Calculated properties

When the reaction Ru(tmm)(CO)3 → Ru(tmm)(CO)2* + CO (Ru(tmm)(CO)3 = tricarbonyl(trimethylenemethane)ruthenium) at a full inhibitor layer of butanoic acid (bound by nPrCOOH + NH2* → C4H7O2* + NH3; 4.3 per nm²), less one molecule per cell, on amorphous Si₃N₄, surface groups: 4.3 NH₂/nm² + 4.3 NH/nm² (simulation cell cross-section 1.16 nm²) is calculated with r²SCAN+rVV10 (remark: not checked against measurements; its edge-sharing tetrahedra may be unusually reactive; one patch of a glass that a learned potential made; the slab has a lower form), the transition-state energy (relative to the separated reactants) is 1.58 eV, the activation barrier (from the adsorbed state) is 2.18 eV, the shift of the transition-state energy by the inhibitor (inhibited less uninhibited surface, each at its best site) is 0.66 eV, the reaction energy (from the separated reactants to the adsorbed products) is 0.89 eV and the reaction energy (from the separated reactants to the separated products) is 0.98 eV.

When the reaction WH2Cp2* → WH2(Cp)* + (Cp)* on W(110) is calculated with optB88-vdW//rev-vdW-DF2 (remark: this method puts whole depositions too far uphill), the reaction energy (each species adsorbed separately) is -0.30 eV.

We ran B2GP-PLYP-D3(BJ)//ωB97X-D3(BJ) on gaseous FeCp (name: (cyclopentadienyl)iron) (remark: not checked against measurements; a ground state's spin is unsure; an electronic state is unsure) and found that its vertical electron affinity is 0.45 eV.

When a regular Si-N bond near the interface of nitrided SiO2 on 4H-SiC(11-20) (0.8 Å into the 4H-SiC from interface 1, total charge 0, reaction: among the atoms of Si-N + HF, a step that breaks F-H and forms Si-F and N-H) is calculated with DFT (r2SCAN) (remark: one path at one site in one model; a more direct path may be much lower; not checked against measurements), the energy of the transition state relative to the neutral site alone and HF in the gas is 1.49 eV.

We ran ωB97X-D3(BJ) on the product complex of the gas-phase protolysis Ru(EtCp)(dmpd) + HI → Ru(EtCp)I + Hdmpd (singlet; Hdmpd: 2,4-dimethyl-1,3-pentadiene, dmpd: 2,4-dimethylpentadienyl) and found that its Ru-C distance (bond that the reaction breaks) is 2.13 Å, its Ru-C Mayer bond order (bond that the reaction breaks) is 2.37, its H-I distance (bond that the reaction breaks) is 3.28 Å, its H-I Mayer bond order (bond that the reaction breaks) is 0.00, its Ru-I distance (bond that the reaction forms) is 2.67 Å and its Ru-I Mayer bond order (bond that the reaction forms) is 0.82.

We ran r²SCAN+rVV10 on w-ZnO:Be with Be at 8.33% of cation sites (zero stress, single Zn₄₄Be₄O₄₈ SQS, homogeneous polarization switching via the nonpolar h-BN-like phase) and found that its mean travel of the anions relative to the cations is 1.234 Å and its effective charge of an anion over its travel is -1.99 e.

We ran r²SCAN-D4//ωB97X-D3(BJ) on the gas-phase reaction Ru(EtCp)(dmpd) + Si(OH)4 → Ru(OSi(OH)3)(dmpd) + EtCpH (second reactant: a molecular model of a silanol, in a model with no Si-H; surface modeled: silica; EtCpH: 1-ethylcyclopentadiene, dmpd: 2,4-dimethylpentadienyl) (remark: not checked against measurements; the saddle lies below the separated products; part of the path wasn't followed, so the barrier may be higher) and found that its activation enthalpy at 298 K (from separated reactants, singlet path) is 113.5 kJ/mol.

When tetragonal PbTiO₃ with F replacing O at the 180° domain wall on (100) (under SrTiO₃ epitaxial constraint on a and b, charge state +1, defect at (0, 0.5, 0.5) in paraelectric-cell coordinates, wall area per defect 65 Å²) is calculated with r²SCAN on r²SCAN+rVV10 geometries (remark: not checked against measurements; uncorrected for its images' field, which can attract the wall), the binding energy to the wall (positive if they attract) is 0.088 eV and the size of its energy difference between the two domains is 0.000 eV.

When the gas-phase dissociation Hf(SiMe3)(OMe)3⁻ → Hf(SiMe3)(OMe)2⁻ + OCH3 is calculated with ωB97M-V//ωB97X-D3(BJ) (remark: not checked against measurements; the ion is at best metastable; a dipole-bound anion wouldn't show in this basis), the dissociation energy at 0 K is 4.68 eV.

When the gas-phase abstraction Ni(tmeda)Cl2 + SiH3 → Ni(tmeda)Cl + SiH3Cl (tmeda: tetramethylethylenediamine) is calculated with PW6B95-D3(BJ)//ωB97X-D3(BJ) (ωB97X-V for some structures) (remark: the same calculation in ωB97M-V missed its lab check on activation energies; the saddle lies below the separated products), the activation enthalpy at 298 K (from separated reactants, doublet path) is -109.3 kJ/mol.

We ran r²SCAN+rVV10 on the reaction H* + H* → H2(g) (recombinative desorption) at neighbouring atoms of two dimers in one row (Si-H and Si-H) on otherwise clean 2×1-reconstructed Si(001) with one Ge atom at the closest like top site that shares no bond with the site (periodic surface cell, 2.36 nm²) (remark: a bare dimer is flat rather than buckled in some state) and found that its zero-point correction to the activation barrier is -0.10 eV and its zero-point correction to the reaction energy (to the separated products) is -0.16 eV.

We ran PBEsol ΔSCF on r²SCAN+rVV10 geometries on a surface O atom (bonded to 3 La, and to Hf of the adsorbate; 0.5 Å above the adsorbate-free surface's top heavy atom) beside the adsorbed product of the step Hf(NMe2)4 → Hf(NMe2)3* + NMe2* on bare (0001)-oriented slab of hexagonal La₂O₃ (0.83 nm⁻² coverage) (remark: its lab check passed, but had no case like this; the product may have lower forms; a little less sure, as it converged slowly) and found that its core-level O 1s binding energy (from the vacuum level of the adsorbate-free surface, calibrated to one measured line) is 533.60 eV.

When a pair of neutral Ar and Ti atoms in vacuum (lowest electronic state found, interaction energy divided by the bare nuclear Coulomb repulsion) is calculated with scalar-relativistic r²SCAN (remark: not checked against measurements), the screening function (0.5 Å apart) is 0.0755, the screening function (0.6 Å apart) is 0.0545 and the screening function (0.7 Å apart) is 0.0396.

We ran DFT (PBEsol) on [12̄10](101̄9) STGB of hcp Ru (remark: not checked against measurements; the cut leaves faces that lie above the crystal's plain ones) and found that its work of separation is 5.09 J/m².

We ran RPBE on the fcc Cu(111) / Al-terminated Cmmm Al2Ti(001) junction (sequence from the lowest layer up, 18:4 near-coincidence of surface cells, strains within 2.5%, 2° rotation between one crystal's close-packed rows and the next's) (remark: the same calculation in r2SCAN missed its lab check; an idealized interface) and found that its work of adhesion (between the lower Cu and the upper Al2Ti) is 2.35 J/m².

We ran r²SCAN ΔSCF on a Ga atom (neighbours O at 1.82, 1.83, 1.84 and 1.92 Å; nearest metal In at 2.77 Å) in amorphous In-Ga mixed oxide with a molar In-to-Ga ratio of 1:1 (defect-free quenched configuration #3) (remark: not checked against measurements; a learned potential made the glass) and found that its core-level Ga 2p binding-energy shift (relative to its element's mean in the defect-free film) is 0.11 eV.

When orthorhombic Cu₂GeSe₃ (crystal structure from r2SCAN, cell edges a, c, b in order of increasing length) is calculated with r²SCAN+SOC + Boltzmann transport with a constant mean free path (remark: not checked against measurements; it has a gap, or nearly one, in some functional, so may be no metal), the transverse orbital magnetoresistance Δρ/ρ (averaged over three axes, with field times mean free path at 100 T nm) is 2.3 %, the transverse orbital magnetoresistance Δρ/ρ (averaged over three axes, with field times mean free path at 1000 T nm) is 93 %, the longitudinal orbital magnetoresistance Δρ/ρ (averaged over three axes, with field times mean free path at 100 T nm) is 0.64 % and the longitudinal orbital magnetoresistance Δρ/ρ (averaged over three axes, with field times mean free path at 1000 T nm) is 9.8 %.

When substitutional F on the O site in amorphous In-Zn-O (In:Zn = 5:1) (in place of an O atom that was bonded to four In atoms at 2.08, 2.13, 2.17 and 2.27 Å) is calculated with HISS (remark: a learned potential made the glass; not checked against measurements; one site in one model; includes a lasting rearrangement of the glass), the reaction energy of filling the O vacancy (negative if favourable) (from ½F2, charge 0 when empty and +1 when filled, Fermi level at the conduction band minimum) is -5.20 eV and the reaction energy of filling the O vacancy (negative if favourable) (from ½F2, charge +2 when empty and +1 when filled, Fermi level at the conduction band minimum) is -4.91 eV.

We ran RPBE//rev-vdW-DF2 on the reaction CH3CH2CH2* → CH3CH2CH* + H* on Si-terminated hexagonal MoSi2(10-11) and found that its activation barrier from the adsorbed reactant is 1.01 eV.

We ran DFT (r2SCAN) on an O atom (bonded to 3 In; 2.32 Å from the defect) at interstitial H (charge +1; as a hydroxyl; nearest metals In at 2.8 Å, Ga at 2.9 Å, In at 2.9 Å, In at 3.1 Å and In at 3.1 Å) in amorphous In-Ga mixed oxide with a molar In-to-Ga ratio of 3:1 (remark: not checked against measurements; a learned potential made the glass; includes a lasting rearrangement of the glass; without the cell's charged background, about 0.2 eV higher per unit of positive charge; with the core hole its sign may differ) and found that its initial-state O 1s binding-energy shift (relative to its element's mean in the defect-free film) is -0.17 eV and its initial-state O 1s binding-energy shift (relative to the same atom without the defect) is -0.24 eV.

We ran PBEsol ΔSCF on r²SCAN+rVV10 geometries on a Si atom (in SiH; bonded to H, and to 2 Ru of the surface) of reacted SiH2 (split into SiH (on Ru) and H (on Ru)) on bare RuAl(110) (coverage 1.00 per nm²) (remark: its lab check passed, but had no case like this; other products may be lower) and found that its core-level Si 2p3/2 binding energy (from the Fermi level, calibrated to one measured line) is 99.34 eV.

When the Σ13 (510)[001] symmetric tilt grain boundary in bcc Mo is calculated with DFT (r2SCAN) (remark: this method missed its lab check), the grain boundary energy is 1.951 J/m² and the excess volume per area is 0.22 Å.

When MoSi2-type Zr₂Pd [I4/mmm, no. 139] (DFT-r2SCAN optimised crystal structure) is calculated with HSE06 + Boltzmann transport with a constant mean free path (remark: the same calculation in r2SCAN missed its lab check), the apparent carrier density from the size of the mean Hall coefficient at 295 K is 3.98 ×10²² cm⁻³ and the Hall mobility at 295 K per nm of mean free path is 1.24 cm²/(V s).

We ran DFT (r2SCAN) on an O atom (bonded to 2 In, 1 Ga and 1 Zn at 1.96 to 2.18 Å) in a-In–Ga–Zn–O with cation ratio In:Ga:Zn = 2:1:1 (defect-free quenched configuration #6) (remark: such values missed their lab check; a learned potential made the glass) and found that its quadrupole coupling C_Q of ¹⁷O is 1.60 MHz and its field-gradient asymmetry η is 0.74.